With PBEsol, we obtain for AgScTe2 (P4/mmm) (under 1 GPa pressure) (remark: doubtful: it includes the strain energy of another functional's geometry) an enthalpy relative to the P-4m2 structure of -112.9 meV/atom.